formula	symmetry	theory	net spin moment [μB per atom]
Y5Ga3	No. 193	r²SCAN+rVV10	0.11
Be8Si8Sb15As	No. 5	HSEsol	0.00
LiMg6CrO8	No. 225	HSE	0.00
CoP2 (cobalt diphosphide)	No. 14	r²SCAN+rVV10	0.00